| Compound | Space group | Case | Theory | Remark | Principal ¹¹B hyperfine value (smallest in size) [MHz] | Principal ¹¹B hyperfine value (middle in size) [MHz] | Principal ¹¹B hyperfine value (largest in size) [MHz] | Core-polarization part of the isotropic ¹¹B hyperfine coupling [MHz] |
|---|---|---|---|---|---|---|---|---|
| boron nitride | F-43m | vanadium-on-B substitution, charge 0, spin 1, about Td symmetry, nucleus: B with 4 N at 1.52 to 1.58 Å, 2.61 Å from the atom with the most spin, mean of 12 alike | HSE06 hybrid DFT | in a test radical the isotropic part was over 25% off the all-electron value | 5.54 | 5.75 | 9.85 | -0.35 |